DFT results

r2SCAN, with a whole hole gives HfMo<sub>2</sub>O<sub>8</sub> (P6<sub>3</sub>/m, no. 176) (element: O, hole: whole) an O K-edge energy at the first inflection point (full core hole) of 530.7 eV, a position of the lowest-energy peak in the oxygen K-edge X-ray absorption spectrum calculated with a full 1s core hole of 531.4 eV, a full-core-hole (FCH) O 1s photoabsorption cross section at the lowest-energy peak of 0.971 Mb and an O K-edge XANES main peak position with a full core hole of 533.1 eV.

r2SCAN, with a whole hole predicts that TlV<sub>3</sub>O<sub>8</sub> (P2<sub>1</sub>/m, no. 11) (element: O, hole: whole) has an O K-edge energy at the first inflection point (full core hole) of 529.7 eV, a position of the lowest-energy peak in the oxygen K-edge X-ray absorption spectrum calculated with a full 1s core hole of 530.3 eV, a full-core-hole (FCH) O 1s photoabsorption cross section at the lowest-energy peak of 1.074 Mb and an O K-edge XANES main peak position with a full core hole of 530.3 eV.